Computed values

[r2SCAN meta-GGA] orthorhombic Al2 Ga2 In1 P5 in C222_1, orthorhombic: formation enthalpy = -0.57 eV atom⁻¹
[mBEEF] Rh2Pd3 in R-3m, +0.8% uniaxial strain along [1-100]: DOS within ~0.2 eV of EF = 1.560 states/eV per atom